We ran HISS on an O vacancy with added N near the interface of amorphous SiO2 on amorphous InGaZnO4 (6.3 Å into the amorphous InGaZnO4 from interface 2) (remark: one site in one model; an unsure charge correction; a lower structure may be missing; includes a wider rearrangement of the stack; not checked against measurements) and found that its energy gain on capture of a free N atom (positive if bound) without change of the charge state +2 is 2.11 eV. We ran HSE06+D3(BJ) on an O vacancy with added N near the interface of amorphous Al2O3 on monolayer WSe2 (1.7 Å into the amorphous Al2O3 from interface 1) (remark: one site in one model; a lower structure may be missing; not checked against measurements) and found that its N binding energy vs. the free atom, positive when bound, EF at the 1L-WSe₂ VBM is 4.73 eV. When O vacancy with added N near the amorphous Al₂O₃/amorphous InGaZnO₄ interface (a-Al₂O₃ side of interface 2, d = 1.4 Å) is calculated with HISS (remark: one site in one model; a nearby site is lower; a lower state of another sort isn't counted; a lower structure may be missing; the passivant doesn't stay bonded at the defect; includes a wider rearrangement of the stack; an unsure charge correction; not checked against measurements), the energy required to remove the N atom to a free atom, with the Fermi level at the VBM of amorphous InGaZnO₄ is 8.36 eV and the detachment energy of nitrogen as a free atom when the Fermi level lies at midgap of amorphous InGaZnO₄ is 3.10 eV. We ran r²SCAN on O vacancy with added N near the amorphous HfO₂/amorphous In₂O₃ interface (a-HfO₂ side of interface 1, d = 0.0 Å) (remark: one site in one model; a lower state of another sort isn't counted; a lower structure may be missing; the defect moves or rebonds away from this site; includes a wider rearrangement of the stack; not checked against measurements) and found that its detachment energy of nitrogen as a free atom when the Fermi level lies at midgap of amorphous In₂O₃ is 3.01 eV. When an O vacancy with added N near the interface of amorphous HfO2 on amorphous InGaZn4O7 (6.7 Å into the amorphous InGaZn4O7 from interface 1) is calculated with HSE06 (remark: one site in one model; a lower structure may be missing; the defect moves or rebonds away from this site; includes a wider rearrangement of the stack; not checked against measurements), the energy gain on capture of a free N atom (positive if bound) without change of the charge state +2 is 1.44 eV. When an O vacancy with added N near the interface of amorphous ZrO2 on amorphous SiO2 (1.2 Å into the amorphous ZrO2 from interface 1) is calculated with HSE06 (remark: one site in one model; the defect moves or rebonds away from this site; a lower structure may be missing; includes a wider rearrangement of the stack; not checked against measurements), the energy gain on capture of a free N atom (positive if bound) without change of the charge state +2 is 1.60 eV. We ran HISS on an O vacancy with added N near the interface of orthorhombic Hf0.5Zr0.5O2(100) on amorphous Al2O3 (0.7 Å into the amorphous Al2O3 from interface 1) (remark: one site in one model; a lower structure may be missing; the defect moves or rebonds away from this site; includes a wider rearrangement of the stack; not checked against measurements) and found that its energy gain on capture of a free N atom (positive if bound) without change of the charge state +2 is 1.24 eV and its binding energy (positive if bound) relative to a free N atom (Fermi level at mid-gap of orthorhombic Hf0.5Zr0.5O2) is 1.95 eV. When regular Si-Si bond + N, near the SiO₂/Si₀.₇₅Ge₀.₂₅(001) interface (Si₀.₇₅Ge₀.₂₅ strained to Si) (1.6 Å from interface 1 on the Si₀.₇₅Ge₀.₂₅ side) is calculated with HISS (remark: one site in one model; the defect moves or rebonds away from this site; not checked against measurements), the energy gain on capture of a free N atom (positive if bound) without change of the charge state +1 is 8.11 eV, the energy gain upon attaching an isolated nitrogen atom with the electron chemical potential at the VBM of Si₀.₇₅Ge₀.₂₅ is 7.09 eV and the energy cost of removing the bound N as a free atom with EF at mid-gap of Si₀.₇₅Ge₀.₂₅ is 6.50 eV. We ran HSE06 on O vacancy with added N near the amorphous La₂O₃/amorphous SiO₂ interface (a-La₂O₃ side of interface 1, d = 0.5 Å) (remark: one site in one model; a nearby site is lower; a lower state of another sort isn't counted; a lower structure may be missing; a lower electronic state wasn't relaxed; includes a wider rearrangement of the stack; not checked against measurements) and found that its energy required to remove the N atom to a free atom, with the Fermi level at the VBM of amorphous La₂O₃ is 5.88 eV. We ran r²SCAN on the N-decorated V_O near the interface of HfO₂/SiO₂/Si(001) (0.1 Å from the upper (001) face of Si, interface 1, into amorphous SiO₂) (remark: one site in one model; not checked against measurements) and found that its energy gain on capture of a free N atom (positive if bound) without change of the charge state 0 is 5.31 eV, its E_bind (isolated N atom reference, EF = E_VBM(Si), > 0 if bound) is 5.31 eV, its nitrogen binding energy referenced to the free atom for a Fermi level in the middle of the silicon band gap (positive when bound) is 5.46 eV and its binding energy Eb with respect to a free N atom (EF at the Si CBM, Eb > 0 if bound) is 5.84 eV.